First-principles data

* Li2CuAlP2 [P-4m2]: r2SCAN net magnetic moment 0.00 μB per atom
* MgCoO2 [P4/mmm]: r2SCAN+U density 5.05 g/cm³, energy above competing phases -3 meV/atom
* Cr3NiB6 [Amm2]: r2SCAN calculated band gap 0.00 eV
* V5OsBeSi [Pmm2]: r2SCAN net magnetic moment 0.06 μB per atom